First-principles data

## LaInS2 (space group R-3m)
GGA-PBEsol results
single-crystal elastic constant C33: 65.48 GPa
single-crystal elastic constant C44: 22.36 GPa
ν$_{H}$: 0.296
longitudinal wave velocity of the polycrystalline aggregate: 3.861 km s⁻¹
polycrystalline transverse sound velocity: 2.077 km s⁻¹
elastic-constant Debye temperature T$_{D}$: 228.3 K

## Bi1 F6 K1 (space group R-3)
N12 results
single-crystal elastic constant C33: 20.76 GPa
single-crystal elastic constant C44: 5.36 GPa
ν$_{H}$: 0.305
longitudinal wave velocity of the polycrystalline aggregate: 2.161 km s⁻¹
polycrystalline transverse sound velocity: 1.145 km s⁻¹
elastic-constant Debye temperature T$_{D}$: 149.8 K

## Au2AlInO4 (space group R-3m)
GGA-PBEsol results
single-crystal elastic constant C33: 427.8 GPa
single-crystal elastic constant C44: 24.15 GPa
ν$_{H}$: 0.366
longitudinal wave velocity of the polycrystalline aggregate: 4.745 km s⁻¹
polycrystalline transverse sound velocity: 2.179 km s⁻¹
elastic-constant Debye temperature T$_{D}$: 312.9 K

## Al$_{3}$Rh$_{2}$Fe (space group P4/mmm)
HSE06 hybrid DFT results
single-crystal elastic constant C33: 397.6 GPa
single-crystal elastic constant C44: 133.0 GPa
ν$_{H}$: 0.235
longitudinal wave velocity of the polycrystalline aggregate: 7.191 km s⁻¹
polycrystalline transverse sound velocity: 4.231 km s⁻¹
elastic-constant Debye temperature T$_{D}$: 601.9 K